{"formula": "ordered ZrS1.75Te0.25", "sg": "R3m", "xc": "DFT-HSE06", "remark": "without LO-TO splitting", "highest zone-center phonon frequency [cm⁻¹]": 327}
{"formula": "Ba2Zn4Bi3P", "sg": "C222", "xc": "DFT-PBEsol", "remark": "doubtful", "density of states within about 0.2 eV of the Fermi level [states/eV per atom]": 0.236}
{"formula": "Li2ZrCl6", "sg": "R-3", "xc": "rev-vdW-DF2", "volume [Å³ per atom]": 22}
{"formula": "V2WRh", "sg": "P4/mmm", "xc": "PET-OMat-S (machine-learned potential)", "shear modulus (Hill average) [GPa]": 71.55, "Young's modulus (Hill average) [GPa]": 193.6, "elastic constant C11 [GPa]": 307.6, "elastic constant C12 [GPa]": 195.5, "elastic constant C13 [GPa]": 162.6, "elastic constant C33 [GPa]": 319.0}
{"formula": "NaAuS3", "sg": "C2/c", "xc": "DFT-PBEsol", "volume [Å³ per atom]": 23}
{"formula": "InTeS", "sg": "Cmcm", "case": "at 3 GPa", "xc": "PET-OMAD-S (machine-learned potential)", "volume [Å³ per atom]": 24}
{"formula": "V2Co3", "sg": "I4/mmm", "xc": "DFT-PBEsol", "transverse speed of sound in a polycrystal [km/s]": 3.247, "elastic Debye temperature [K]": 486.4}
{"formula": "CeSn3O8", "sg": "Pm-3m", "xc": "DFT-HSE06", "formation energy [eV per atom]": -1.9}